Simulation summary

Within DFT-r2SCAN, SnHfGeSiO8 [Pmmm] (remark: doubtful: the cell and its end members may not have kept one structure) is found to have an alloy formation enthalpy from the Pmmm parent compounds SnGe2SiO8 and SnHf2SiO8 of 58.22 meV/atom.